RPBE gives a Si dangling bond (backed by three O) near the interface of SiO2 on Si0.75Ge0.25(001) strained to Si (3.6 Å into the amorphous SiO2 from interface 2, total charge 0, reaction: Si-H + NH3 → Si-NH2 + H2) (remark: one path at one site in one model; the products have a lower arrangement; not checked against measurements) an energy of the final state relative to the neutral passivated site alone and NH3 in the gas of 0.36 eV.